SevenNet-l3i5 (machine-learned potential) gives CaPbTi₂O₆ in No. 123 a mean atomic volume of 12.1 Å³/atom. PET-OMat-S (machine-learned potential) gives Hf₂Ta₃C₅ in No. 71 (remark: without LO-TO splitting) a highest Γ-point phonon frequency of 629 cm-1. r2SCAN+rVV10 predicts that the neutral tellurium self-interstitial (Teᵢ) in Mo₂Se₃Te in No. 156 (24-atom cell, chemical potentials of the pure elements) (remark: doubtful: it includes the strain energy of another functional's geometry) has a defect formation enthalpy ΔHf of 4.17 eV. DFT-PBE predicts that a (100)-oriented ScPO₄ surface in No. 82 (14.3 Å thick film) has a valence band maximum below the vacuum level of 6.82 eV.